Calculated properties

formula	space group	system	functional	remark	result
Ni<sub>7</sub>AuIn<sub>4</sub>	P-6m2	-	PBEsol	-	ΔH<sub>f</sub> -0.01 eV/atom
Cr<sub>2</sub>MoVN<sub>4</sub>	P3m1	ordered P3m1 structure with 9% unlike-atom pairs	PET-OMat-S (machine-learned potential)	-	energy measured from that of the P-6m2 ordering with an unlike-pair fraction of 18% 13.00 meV/atom
Sn<sub>2</sub>C	Fm-3m	-	PBEsol	-	electronic DOS in a window of about ±0.2 eV centered on the Fermi energy 0.283 states/eV per atom; average Fermi velocity 7.549 10⁵ m/s
Ta<sub>4</sub>Pd<sub>3</sub>Pt	Fmm2	-	AM05	doubtful: it includes the strain energy of another functional's geometry	ΔH<sub>f</sub> -0.36 eV/atom